DFT results

Crystal; Symmetry; System; Theory; Remark; Substitution energy [eV]
Cu3N; Pm-3m; Mg substituting for Cu, 1 in 24; r2SCAN+SOC; doubtful: it includes the strain energy of another functional's geometry; -0.59